{"compound": "gas-phase reaction ScI → Sc + I", "method": "PBE0-D3(BJ)", "remark": "not checked against measurements; a ground state's spin is unsure", "bond dissociation enthalpy at 298 K [kJ/mol]": 304.2, "reaction entropy at 298 K and 1 bar [J/(mol K)]": 101}
{"compound": "gas-phase reaction RhI2 → RhI + I", "method": "r²SCAN-D4//PBE0-D3(BJ)", "remark": "not checked against measurements; a ground state's spin is unsure; spin-orbit coupling is treated only roughly; the program warned about an electronic state", "bond dissociation enthalpy at 298 K [kJ/mol]": 226.0}